We ran WC on CGe2Si5 (space group P3m1) (+1.5% shear strain between [11-20] and [1-100]) and found that its density of states N(E) averaged over approximately EF ± 0.2 eV is 0.088 states/eV per atom.